Computed values

The band of the antisymmetric Mg-F stretch of F bonded to three Mg (mixed with the Mg-F stretch of F bonded to three Mg; motion of the slab's own bonds; 15 modes per cell) on fluorinated MgO(111), with 13.1 bridging F per nm² (0.9 nm² cell) was studied in rev-vdW-DF2 (remark: not checked against measurements), where its surface-normal component of the infrared intensity per cell equals 0.0 km/mol. Within r²SCAN molecular dynamics, one impact of a neutral 75 eV Ar atom on Si(100)-(2×1):F with one F per dimer Si atom (incident along the normal, on a line that passes 1.31 Å from Si 2.5 Å below the top and 0.63 Å from Si 3.9 Å below the top, slab at 0 K) (remark: one trajectory, not a mean) is found to have a smallest projectile–F internuclear distance during the collision of 2.12 Å, a smallest projectile–Si internuclear distance during the collision of 1.30 Å, a max. recoil KE of any Si slab atom of 50.60 eV and a max. recoil KE of any F slab atom of 0.31 eV. the reaction RuF5* → RuF4* + F* on Ru(0001) precovered with 11.8 Si per nm² (1.02 nm² cell) was studied in optB88-vdW//rev-vdW-DF2 (remark: the same calculation in rev-vdW-DF2 missed its lab check on clean surfaces' barriers; the layer has a lower arrangement that the search missed; an earlier saddle may be higher; a reactant or product has no intact minimum; further bonds break past the saddle; it binds differently on the clean surface), where its transition-state energy relative to that on the clean surface, both referenced to the gas phase equals -0.48 eV. the gas-phase ion-pair formation e⁻ + SnH3(NHtBu) → SnH3⁻ + NHtBu⁺ (rearranged) + e⁻ was studied in CCSD(T)//ωB97X-D3(BJ) (remark: not checked against measurements), where its thermochemical threshold at 0 K equals 6.11 eV. Within r²SCAN+rVV10, a substrate-free (11-20) slab of 8 cation planes cut from hexagonal La2O3 (space group P-3m1) (indexed on a 3.9 × 3.9 × 6.1 Å cell, with 4 H2O taken up on each face per 41 Å² cell) (remark: not checked against measurements; some molecules are loosely bound and turn easily; sensitive to the arrangement of H) is found to have an average bond length of 3-fold cation-coordinated OH at the termination with the lower vacuum level of 2.50 Å, an average partial charge (Bader) on OH attached to 3 cations on the face where the vacuum level is lower of -0.74 e, an average bond length of 4-fold cation-coordinated OH at the termination with the lower vacuum level of 2.63 Å, an average partial charge (Bader) on OH attached to 4 cations on the face where the vacuum level is lower of -0.78 e, a mean Bader charge of H2O bound to no cations (at the face with the lower vacuum level) of -0.02 e and an average bond length d of H2O with 1 cation neighbor on the lower-vacuum-level side of 2.54 Å. Y diffusion by exchange with a vacancy in titanium diboride (TiB2) in P6/mmm (on Ti's site, paired with a vacancy of Ti, rich limits set by the pure elements or spontaneous vacancies, ignoring other compounds) was studied in r2SCAN (remark: this method missed its lab check; may not be converged with the cell's size; diffusion in real samples may be far faster), where its Ti-rich activation energy for diffusion via equilibrium vacancies equals 11.13 eV and its B-rich activation energy for diffusion via equilibrium vacancies equals 7.77 eV. a (110)-stacked superlattice of MgO and ZnO, both in the sodium chloride structure (2 and 1 cation planes in turn, stress-free, space group Immm, pseudocubic axes a ≤ b) was studied in r²SCAN+rVV10 (remark: not checked against measurements), where its a equals 4.214 Å, its unit-cell dimension b equals 4.214 Å, its lattice parameter c equals 4.208 Å, its V/Z equals 18.68 Å^3 and its maximum angular distortion of the unit cell from 90° equals 0.1 degrees. an extra Pt atom in amorphous Ru70Ta30 (relaxed from the largest voids, mean over sites) was studied in RPBE on r²SCAN geometries (remark: the same calculation in r2SCAN missed its lab check; a learned potential made the glass; single hops understate the barrier to diffusion), where its lowest hopping barrier (single jump) equals 1.79 eV. Within r2SCAN, interstitial C near the interface of SiO2 on the polar faces of 4H-SiC (model 3) (0.6 Å into the amorphous SiO2 from interface 2, the C face, (000-1), of 4H-SiC against SiO2, bonded to 1 C + 1 O at charge +2, bonded to 1 C + 1 H + 1 O + 1 Si at charge -2) (remark: one site in one model; shallow levels aren't counted; includes a wider rearrangement of the stack) is found to have a thermodynamically stable charge state with EF at the 4H-SiC valence band maximum of 2 e and a stable charge state for EF at the 4H-SiC conduction band minimum of 0.00 e. fluorine substituting for oxygen in amorphous InGaZnO4 generated with a cooling rate of 270 K/ps (at an O site originally bonded to Ga at 1.84 Å, Zn at 2.05 Å, In at 2.14 Å, Zn at 2.18 Å) was studied in r2SCAN (remark: a learned potential made the glass; not checked against measurements; one site in one model), where its Fermi level, counted upwards from the conduction band minimum, at which the ion takes two electrons and parts into a neutral O vacancy and a distant ion (charge +1) equals 0.60 eV. An O atom (bonded to 2 In, 1 Ga and 1 Zn; 2.94 Å from the defect) at an O vacancy (charge +2; the missing O was bonded to 1 Ga and 3 Zn; nearest metals Zn at 2.2 Å, Zn at 2.3 Å, Zn at 2.3 Å, Ga at 2.7 Å and Zn at 3.2 Å) in amorphous 1:1:2 indium-gallium-zinc oxide was studied in HSE06 on r²SCAN geometries (remark: such values missed their lab check; a learned potential made the glass), where its ¹⁷O C_Q equals -3.40 MHz. Within HSE06, the Ta_Hf–V_O complex in HZO (HfZrO4) in Pc (polar orthorhombic phase, Hf and Zr in alternate (001) planes, charge -2, spin 1/2, on the O site with 1 Hf and 2 Zr at a mean 2.11 Å, about C1 symmetry, nucleus: O with 1 Hf at 2.05 Å, 1 Ta at 2.12 Å and 1 Zr at 2.15 Å, 2.12 Å from the atom with the most spin) is found to have a ¹⁷O hyperfine coupling (Axx + Ayy + Azz)/3 of -4.93 MHz, an axial component of the ¹⁷O hyperfine tensor, (A∥ − A_iso)/2 of -4.60 MHz, a N↑ − N↓ in the atom's Voronoi cell of 0.045 electrons, a PAW-sphere s spin population of the atom of 0.001 electrons and a net p-electron spin within the atom's projector augmented-wave sphere of 0.013 electrons. Within DLPNO-CCSD(T)/CBS//B3LYP-D4 plus ωB97M-V/SMD solvation, the aqueous cleavage of the Si-Si bond of SiF3-SiH2BH3⁻ (a cluster model of boron-doped silicon) by F⁻ (3 further explicit waters, etchant at 1 mol/L, an alternative to the lowest path found, associative path) (remark: this method missed its lab check; rough, as a constrained structure stands in for a saddle; continuum solvation is poor at so high a charge) is found to have an activation free energy at 25 °C (largest rise from the reactants or any earlier minimum) of 152.7 kJ/mol. the reaction Ni(CO)4* → Ni(CO)3* + CO* on Ni-terminated δ-Ni2Si(100) (axes b < a < c) precovered with 22.9 Ni per nm² (1.05 nm² cell) was studied in optB88-vdW//rev-vdW-DF2 (remark: the same calculation in rev-vdW-DF2 missed its lab check on clean surfaces' barriers; it may split as it lands), where its activation energy from the adsorbed reactant equals 0.01 eV. Within optB86b-vdW on r²SCAN geometries, Zn migration by the vacancy mechanism in W2C in P-31m (on W's site, paired with a vacancy of W) (remark: not checked against measurements) is found to have a vacancy–solute binding energy, positive for attraction of 0.14 eV. Within r2SCAN, the Al_C–B_C complex in diamond (carbon) (charge +1, nearly C3v symmetry, atom: the defect's B, with 3 C and 1 Al as neighbours) is found to have a largest principal self-force constant with all other atoms frozen of 42.3 eV/Å², a middle eigenvalue of the on-site force-constant matrix with all other atoms held fixed of 41.4 eV/Å² and an on-site force constant along the softest direction (all other atoms fixed) of 31.4 eV/Å².